DFT results

r²SCAN run on O vacancy decorated with 2 H atoms in the interfacial region of HfSiO4 on Si(001), 0.4 Å deep in a-HfSiO4 from interface 1 (top (001) surface of Si) (remark: one site in one model; its depth differs with its charge; not checked against measurements) finished: binding energy (positive if bound) relative to 2 separate atoms of interstitial H 7.6 Å into the amorphous HfSiO4 (Fermi level at the VBM of Si) = 1.30 eV